DFT results

Ni₃Cu₃Sb₂ [P4̄m2], Si incorporated on the Sb sublattice (next to 4 Cu and 8 Ni), 12.5% Si
functional: r2SCAN+SOC
N(E) within ~0.4 eV of E_F: 0.492 states/eV per atom

Co [Fm-3m], neutral Co vacancy, 27-atom cell
functional: RPBE
N(E) within ~0.4 eV of E_F: 1.117 states/eV per atom
DOS spin polarization near E_F: -67.50 %
total magnetization of the cell: 42.47 μ_B
highest spin moment of any atom: 1.690 μ_B

MnFe₃ [R3̄m]
functional: LDA
N(E) within ~0.4 eV of E_F: 1.278 states/eV per atom
DOS spin polarization near E_F: 40.58 %
highest spin moment of any atom: 2.031 μ_B

TaNbCN [P3m1]
functional: LAK
N(E) within ~0.4 eV of E_F: 0.490 states/eV per atom

Ta₂BP [R3̄m]
functional: AM05
N(E) within ~0.4 eV of E_F: 0.380 states/eV per atom

ordered NiPtGe₀.₅Si₁.₅ [Pm]
functional: optB88-vdW
N(E) within ~0.4 eV of E_F: 0.316 states/eV per atom

In₂NAs [P4̄m2], neutral As self-interstitial, 32-atom cell
functional: PBEsol
N(E) within ~0.4 eV of E_F: 0.112 states/eV per atom

Co₃NiSi₈ [Pmmm]
functional: PBE
N(E) within ~0.4 eV of E_F: 0.269 states/eV per atom